Calculated properties

Compound & Case & Method & Remark & log10 of the rate constant from the adsorbed state in s⁻¹ at 250 °C \\
\hline
amorphous SiO2 with 4.1 OH per nm², carrying the product of O-H* + Mo(cht)(CO)3 → O-Mo(CO)3(cht·H)* & reaction Mo(CO)3(cht·H)* + H2 → Mo(CO)2(cht·H)(H2)* + CO, supercell area 1.45 nm², p$_{gas}$ = 10 Pa & transition-state theory on ωB97M-V//r2SCAN+rVV10 & not checked against measurements; from a constrained structure, not a true saddle; one patch of a glass that a learned potential made; the slab has a lower form; with estimated vibrations & 1.3 \\